B2AlP2As in P3m1; PET-MAD-S 1.6 (machine-learned potential); formation energy from the elements -0.25 eV atom⁻¹
TaPtSe2Te2 in P3m1; rev-vdW-DF2; formation energy from the elements -0.39 eV atom⁻¹